First-principles data

crystal, case, method, remark, "IE of occupied level 19, numbered from the top with degenerate levels merged [eV]", "IE of occupied level 20, numbered from the top with degenerate levels merged [eV]", "IE of occupied level 21, numbered from the top with degenerate levels merged [eV]", "IE of occupied level 22, numbered from the top with degenerate levels merged [eV]", "IE of occupied level 23, numbered from the top with degenerate levels merged [eV]", "IE of occupied level 24, numbered from the top with degenerate levels merged [eV]"
gaseous Ru(cod)(CO)2, "name: dicarbonyl(1,5-cyclooctadiene)ruthenium", G0W0@ωB97X-D3(BJ)//ωB97X-D3(BJ), not checked against measurements, 16.7, 17.4, 18.0, 18.3, 19.7, 21.7